First-principles data

2×1 reconstructed Si₀.₅Ge₀.₅(100) surface, each dimer atom bearing one H, with Cl substituted for H at a density of 6.5 per square nanometre, recoil ejection of GeCl from the surface, collective outward surface-normal recoil of 7.012 eV on GeCl, 2 Ge-Ge and 1 Ge-Si substrate bonds, Ge 2.05 Å below the highest atom, 1.22 nm² cell, 0 K, one trajectory by r2SCAN molecular dynamics -> magnetization integrated over the atomic spheres of the GeCl at 15.48 fs 0.00 Bohr magnetons, magnetization integrated over the atomic spheres of the GeCl at 31.79 fs 0.00 Bohr magnetons, magnetization integrated over the atomic spheres of the GeCl at 50.4 fs 0.22 Bohr magnetons, magnetization integrated over the atomic spheres of the GeCl at 76.49 fs 0.11 Bohr magnetons, magnetization integrated over the atomic spheres of the GeCl at 100.34 fs 0.00 Bohr magnetons, magnetization integrated over the atomic spheres of the GeCl at 132.13 fs 0.00 Bohr magnetons